amorphous InGaZnO4 of low density (5.24 g/cm³), O atom (neighbours Ga at 1.80 Å (which has 3 O), Ga at 1.91 Å (4 O), Zn at 1.96 Å (4 O); 4.36 Å from the defect) at an O vacancy holding one H (charge 0; as H on metal; the missing O was bonded to 2 In and 2 Zn; nearest metals In at 2.0 Å, Zn at 2.2 Å, Zn at 2.2 Å, In at 2.2 Å and Ga at 2.7 Å) | DFT (r2SCAN) (remark: a learned potential made the glass; it may ionize in a larger cell; this form is never the stable one in HSE06) | s-orbital spin population in the atom's PAW sphere 0.006 electrons | p-orbital spin population in the atom's PAW sphere 0.070 electrons
amorphous 2:3:1 indium-gallium-zinc oxide, O atom (neighbours Ga at 1.81 Å (which has 3 O), Ga at 2.08 Å (5 O), In at 2.12 Å (5 O); 2.86 Å from the defect) at an O vacancy with one H 2.3 Å away (charge 0; as H on metal; the missing O was bonded to 2 In and 1 Ga; the metals nearest to the vacant site are Ga at 1.6 Å, In at 1.9 Å, In at 3.3 Å, In at 3.4 Å and Ga at 3.6 Å) | DFT (r2SCAN) (remark: a learned potential made the glass; this form is never the stable one in HSE06) | s-orbital spin population in the atom's PAW sphere 0.006 electrons | p-orbital spin population in the atom's PAW sphere 0.087 electrons